DFT results

PBEsol ΔSCF on r2SCAN+rVV10 geometries run on bare C54-phase TiSi2(001), surface Ti atom (bonded to 8 Si, and to S of the adsorbate; 0.1 Å below the adsorbate-free surface's top heavy atom) beside reacted SF4 (split into S (on Si and Ti), 3 × F (on Ti) and F (on Si and Ti)), coverage 0.64 per nm² (remark: its lab check passed, but had no case like this; the thin slab distorts; the surface is metastable, as it has a lower form; other products may be lower) finished: Ti 2p3/2 binding energy shift relative to the substrate peak = 0.41 eV
RPBE ΔSCF on r2SCAN+rVV10 geometries run on NH/TiN(111) (1 ML, bulk-continuation N sites), Ti atom (in C7H13N2Ti; bonded to 2 N and 5 C, and to N of the surface) of the adsorbed product of the step N-Ti(C5H5)(NMe2)2* + NH3 → N-Ti(C5H5)(NH2)(NMe2)* + HNMe2 (earlier: TiCp(NMe2)3 binds at N-H and loses NMe2 as HNMe2), coverage 1.08 per nm² (remark: not checked against measurements; an idealized termination; the product may have lower forms; less sure for a transition metal in a compound) finished: core-level Ti 2p3/2 binding-energy shift (relative to Ti bonded to 3 N and 5 C in gaseous TiCp(NMe2)3, after adding the adsorbate-free surface's work function) = -2.49 eV
r2SCAN ΔSCF on r2SCAN+rVV10 geometries run on hydroxylated anatase TiO2(001) surface (4.7 terminal OH/nm²), surface Ti atom (bonded to 6 O; 1.5 Å below the adsorbate-free surface's top heavy atom) beside intact adsorbed Si(nPr)Cl3, coverage 0.78 per nm² (remark: its lab check passed, but had no case like this; the real surface's full reconstruction is left out; less sure, as electrons probably drifted into a level that the hole pulls down; less sure for a transition metal in a compound) finished: Ti 2p3/2 binding energy shift relative to the substrate peak = -0.17 eV, Ti 2p3/2 XPS shift due to final-state effects, measured from the substrate's own peak = 0.24 eV